DFT results

We ran r2SCAN+rVV10 on the reaction BH3(g) → BH2* + H* (dissociative adsorption) at two bonded surface atoms (bare Si and bare Si) on otherwise H-covered Si(110) (1.25 nm² cell) (remark: the saddle covers only a later part of the step) and found that its zero-point correction to the activation barrier (from the start of the path) is -0.04 eV and its zero-point correction to the transition-state energy (relative to the separated reactants) is 0.07 eV.
We ran rev-vdW-DF2 on MoCl<sub>5</sub>(ads) on clean Mo(110) (undissociated, 0.89 molecules/nm²) (remark: the same calculation in r2SCAN+rVV10 missed its lab check; at best metastable, as a reacted form is lower in r2SCAN+rVV10) and found that its adsorption energy (negative if bound) is -6.32 eV.
We ran HSE06 on the O-site N dopant in amorphous InGaZnO (In/Ga/Zn = 4/1/1) (first coordination shell of the O site before defect formation: Ga 2.00 Å, Zn 2.07 Å, In 2.27 Å, In 2.30 Å) (remark: a learned potential made the glass; not checked against measurements, and a related check on crystals missed; the RPA puts such levels lower in energy; one site in one model) and found that its transition level below conduction band (+1/-1) is 0.21 eV.
When the reaction Hf* + 4 F* + 4 Si(CH3)3(OCH3)(g) → Hf vacancy + Hf(OCH3)4(g) + 4 SiF(CH3)3(g) at a top Hf atom (originally bonded to 6 F) on HfF<sub>4</sub>(100) surface (1.52 nm² supercell) is calculated with rev-vdW-DF2//r2SCAN+rVV10 (remark: r2SCAN+rVV10 missed its lab check on which materials etch), the overall reaction energy per atom removed is 2.46 eV.
When a free-standing (100) film of 8 cation layers cut from tetragonal (P42/nmc) Hf0.5Zr0.5O2 (indexed on a 3.6 × 3.6 × 5.2 Å cell, Hf and Zr in alternate planes, with 3 × (O replaced by 2 F) on each face per 37 Å² cell) is calculated with r2SCAN on r2SCAN+rVV10 geometries (remark: not checked against measurements), the energy of the crystal that it was cut from relative to the bulk monoclinic (P21/c) phase is 113.7 meV per cation.
When an adlayer of CN on Al-terminated Al3Ti(110) (1.4 nm² cell) is calculated with optB88-vdW//rev-vdW-DF2 (remark: not checked against measurements), the mean formation energy per adsorbate (0.7 per nm², against CH4(g), NH3(g) and H2(g)) is 1.86 eV.
When germanium-site niobium (Nb<sub>Ge</sub>) in rhombohedral GeTe is calculated with r2SCAN+rVV10 with HSE06 band edges (remark: a charge may not be stable; this method missed its lab check), the highest stable charge is 2 e.
We ran rev-vdW-DF2 on a HfSe<sub>2</sub> bilayer with antiparallel layers shifting laterally from AbC AcB to AbC BaC stacking order (compressed along the stacking direction at 4 GPa, stacking written bottom first, anions in caps) (remark: not checked against measurements; sensitive to the choice of valence shells) and found that its energy of a shear domain wall (Frenkel-Kontorova model) is 1.076 eV/nm, its energy of a tensile domain wall (Frenkel-Kontorova model) is 1.684 eV/nm and its width of a tensile domain wall (Frenkel-Kontorova model) is 4.14 nm.
When bond scission in MoO(NH<sub>2</sub>)* to give MoO* and NH<sub>2</sub>* on a β-Mo<sub>2</sub>N(001) slab terminated by Mo and N atoms is calculated with r2SCAN+rVV10//rev-vdW-DF2 (remark: this method puts whole depositions too far uphill), the reaction energy (each species adsorbed separately) is 1.29 eV.
When a C atom (bonded to 2 H and 2 C; C-C 1.53 Å; one of 2 alike) of gaseous cyclohexene (isolated gas-phase molecule) is calculated with HSE06 ΔSCF on r2SCAN+rVV10 geometries, the core-level C 1s binding energy (from the vacuum level, calibrated to one measured line) is 290.45 eV and the core-level C 1s binding-energy shift (relative to C bonded to 4 H in gaseous CH4) is -0.39 eV.
When an O atom (neighbours Zn at 1.90 Å (which has 4 O), Ga at 1.91 Å (4 O), Ga at 1.93 Å (4 O); 1.77 Å from the defect) at an O vacancy (charge +1; the missing O was bonded to 2 Ga and 1 Zn; nearest metals Ga at 1.7 Å, Ga at 1.7 Å, Zn at 2.6 Å, Ga at 3.3 Å and Zn at 3.5 Å) in amorphous InGaZnO_x (In/Ga/Zn molar ratio 1/3/2) is calculated with r²SCAN (remark: a learned potential made the glass; this form is never the stable one in HSE06), the net s spin on the atom (in its PAW sphere) is 0.010 electrons and the net p spin on the atom (in its PAW sphere) is 0.053 electrons.
We ran DD-RSH-CAM on selenium-site sulfur (S<sub>Se</sub>) in orthorhombic GeSe and found that its only stable charge is 0.00 e.
We ran r2SCAN+rVV10//rev-vdW-DF2 on surface-bound MoOCl<sub>2</sub> on silicon-terminated Mo<sub>3</sub>Si(110) (remark: the same calculation in rev-vdW-DF2 missed its lab check; some starts fell apart, so it may be short-lived) and found that its adsorption energy (negative if bound) is -3.78 eV and its formation energy (against Mo(s), HCl(g), H2O(g) and H2(g)) is -2.81 eV.
We ran RPBE//r2SCAN+rVV10 on the reaction GaCl(g) → GaCl* (adsorption of a growth species) on H-terminated AlN(0001)-(2×2) with N adatoms (1.00 nm² supercell) (remark: not checked against measurements; a bond of the slab itself opens) and found that its adsorption energy (negative if bound) is -0.45 eV.
We ran r²SCAN on fluorine hopping between interstitial positions in Ru-Al compound RuAl in Pm-3m (highest saddle point along the three-dimensional migration path, F adjacent to 3 Al and 2 Ru) and found that its shortest F-Al distance is 1.88 Å, its shortest F-Ru distance is 2.12 Å, its distance of F from the nearest ideal Ru site is 1.54 Å and its length of F's hop is 0.79 Å.
When the aqueous conversion of [MoOCl2(H2O)3] (distorted octahedral, singlet) to [MoOCl2(H2O)2] (trigonal bipyramidal, singlet) (balanced by liquid water) is calculated with PBE0-D3(BJ)/SMD//B3LYP-D4 with no outer waters (remark: not checked against measurements), the standard Gibbs energy change at 25 °C is -0.3 kJ/mol.
When an Al adatom on a free-standing 1H-MoS<sub>2</sub> monolayer with a single top-side S vacancy, biaxially stretched by 4% (relaxed adsorption geometry, approach from above) is calculated with r2SCAN+rVV10, the Bader charge of Al is 1.28 e, the Hirshfeld moment of Al is 0.09 μB, the net spin moment is 1 μB and the shortest Al-Mo distance is 2.51 Å.
We ran rev-vdW-DF2 on SiCl(CH3)3 adsorbed on Ir(111) and found that its shortest bond from adsorbate Cl to surface Ir is 2.58 Å, its longest C-Si bond length within the adsorbate is 1.87 Å and its Si-Cl bond length within the adsorbate is 2.16 Å.
We ran transition-state theory on rev-vdW-DF2//r2SCAN+rVV10 on acetic acid adsorbed on hydroxylated m-ZrO<sub>2</sub>(-111) surface (4.5 bridging OH/nm²) (1.33 nm² supercell, gas pressure 10 Pa) (remark: not checked against measurements; includes a rearrangement of the surface) and found that its log10 of the equilibrium fractional coverage by the intact molecule, ignoring reactions (250 °C) is -0.2.
We ran transition-state theory on CCSD(T)//PBE0-D3(BJ) on the gas-phase reaction AlMe2(OiPr) + H2O → AlMe2(OH) + iPrOH (remark: not checked against measurements; the saddle lies below the separated products; the reactants first form a complex; the barrier from the reactants' complex may be much higher) and found that its log10 of the rate per molecule in s⁻¹ under 100 Pa of the co-reactant (300 °C) is 6.5 and its log10 of the rate per molecule in s⁻¹ under 100 Pa of the co-reactant (400 °C) is 5.9.
We ran HSE06 on r2SCAN geometries on an O atom (bonded to 2 In and 1 Ga; 2.81 Å from the defect) at interstitial H (charge -1; as H on metal; nearest metals In at 1.8 Å, Zn at 2.7 Å, Zn at 2.7 Å, Ga at 2.9 Å and Ga at 3.3 Å) in underdense amorphous InGaZnO<sub>4</sub> of density 5.24 g/cm³ (remark: such values missed their lab check; a learned potential made the glass; usually not the lowest form at this charge) and found that its quadrupole coupling C_Q of ¹⁷O is 5.73 MHz.
We ran DD-PBE0 on HSE06 geometries on the nitrogen interstitial (N<sub>i</sub>) in alpha-Al<sub>2</sub>O<sub>3</sub> in R-3c (charge 0, spin 1/2, about C1 symmetry, nucleus: O with 1 N at 1.31 Å and 1 Al at 1.72 Å, 1.31 Å from the atom with the most spin) and found that its isotropic ¹⁷O hyperfine coupling a is -43.2 MHz, its axial ¹⁷O hyperfine coupling b (A∥ = a + 2b) is -69.0 MHz, its quadrupole coupling eQVzz/h of ¹⁷O is 11.2 MHz and its net spin on the atom (in its Voronoi cell) is 0.369 electrons.
When the homogeneous gas-phase protolytic reaction between Al(C<sub>2</sub>H<sub>5</sub>)<sub>3</sub> and N<sub>2</sub>H<sub>4</sub> producing Al(NH<sub>2</sub>NH)(C<sub>2</sub>H<sub>5</sub>)<sub>2</sub> and C<sub>2</sub>H<sub>6</sub> is calculated with PW6B95-D3(BJ)//ωB97X-D3(BJ), the reaction enthalpy at 298 K is -117.4 kJ/mol.
When the nitrogen–vanadium neutral-atom pair in isolation (unrestricted formalism, lowest electronic state obtained) is calculated with scalar-relativistic CCSD(T) (remark: unlike r2SCAN's), the net number of unpaired spins (0.45 Å apart) is 0.00.
When an N-Ga3 dangling bond near the polar GaN/Si<sub>3</sub>N<sub>4</sub> interfaces (1.0 Å deep in GaN, interface 2, N-face (000-1) GaN/Si<sub>3</sub>N<sub>4</sub>) is calculated with HSE06 (remark: one site in one model; this method failed its lab check on Si and SiC), the transition level above valence band of GaN (0/-1) is 1.38 eV.
When Ar on Si's site in MoSi2 in I4/mmm is calculated with r²SCAN (remark: not checked against measurements), the formation energy relative to that of Ar's most stable site (extreme Mo-rich limit, where a native defect costs no energy) is 0.00 eV, the formation energy relative to that of Ar's most stable site (extreme Si-rich limit, where a native defect costs no energy) is 2.31 eV and the formation energy relative to that of Ar's most stable site (chemical potentials midway between their two extremes) is 0.00 eV.
When germanium-site nitrogen (N<sub>Ge</sub>) in zinc-blende GeSi (ordered model, q = -1, N relaxed off-site, without phonon–carrier scattering, n<sub>def</sub> = 1×10²⁰ cm⁻³) is calculated with r2SCAN + T-matrix and Boltzmann transport (remark: this method missed its lab check on dopants that give free carriers; the real, disordered material conducts heat much less well; its structure depends on the supercell's size), the lattice thermal conductivity at 300 K (with only the defect's mass change) is 85.3 W/(m K) and the lattice thermal conductivity at 300 K (with only the defect's force-constant change) is 30.7 W/(m K).
We ran transition-state theory on optB88-vdW//r2SCAN+rVV10 on the reaction C-H* + RuO4 → C-(RuO4·H)* at a full inhibitor layer of butyl(dimethylamino)dimethylsilane (bound by SiMe2(nBu)(NMe2) + H* → SiC6H15* + C2H7N; 0.7 per nm²) on methylated amorphous SiO<sub>2</sub> with 2.8 Si-CH<sub>3</sub>/nm² and 1.4 OH/nm² (model of SiOCH) (1.45 nm² supercell, gas pressure 10 Pa) (remark: not checked against measurements; one patch of a glass that a learned potential made; the slab may have a lower form; with estimated vibrations) and found that its log10 of the rate constant of the reaction from the adsorbed state in s⁻¹ (250 °C) is -0.2.
When the hydrogen–antimony neutral-atom pair in isolation (lowest state found, E(AB) − E(A) − E(B)) is calculated with scalar-relativistic CCSD(T) (remark: not checked against measurements), the interaction energy (1.2 Å apart) is 1.506 eV, the interaction energy (1.3 Å apart) is -0.372 eV and the interaction energy (1.4 Å apart) is -1.513 eV.
We ran transition-state theory on PBEsol on a single W adatom on Ru(0001) with 0.25 ML Al substituted into the top layer (remark: not checked against measurements; the added element's arrangement is assumed) and found that its rate per path of hopping in the easiest direction (25 °C) is 1.9e-15 s⁻¹, its rate per path of hopping in the easiest direction (100 °C) is 5.7e-10 s⁻¹, its rate per path of hopping in the easiest direction (250 °C) is 0.00096 s⁻¹ and its rate per path of hopping in the easiest direction (400 °C) is 2.7 s⁻¹.
When Ta in place of one Si atom in the top plane of the Si-terminated NiSi2(111) surface (Ta relaxes off the site) is calculated with r2SCAN+rVV10 on rescaled rev-vdW-DF2 geometries (remark: the same calculation in rev-vdW-DF2 missed its lab check on pure metals), the substitution energy (Ta taken from solid Ta, Si returned to solid Si) is 1.10 eV and the segregation energy (from the like site 4.6 Å deep, negative if this site is favored) is 0.10 eV.
We ran HSE06-D3(BJ)//r2SCAN+rVV10 on the reaction SiH2Cl2(g) → SiHCl2* + H* (dissociative adsorption) at the two atoms of one dimer (bare Si and bare Si) on clean Si<sub>0.75</sub>Ge<sub>0.25</sub>(001) 2x1 (2.41 nm² supercell) (remark: not checked against measurements; one random arrangement of the alloy) and found that its adsorption energy before reaction (negative if bound) is -0.61 eV and its reaction energy (from the separated reactants to the product) is -2.46 eV.